orthorhombic GaBiO$_{4}$ (space group Cmmm)
functional: TPSS
formation energy from the elements: -1.26 eV per atom

cubic FeRhPdGa (space group F$\bar{4}$3m)
functional: revTPSS
remark: doubtful: it includes the strain energy of another functional's geometry
formation energy from the elements: -0.40 eV per atom